Formula; Space group; Theory; Remark; E_mix (ref. WMo2Al and WMo2Ga, both P42/mmc) [meV per atom]
W2Mo4AlGa; #47; LAK; doubtful: it includes the strain energy of another functional's geometry; -0.944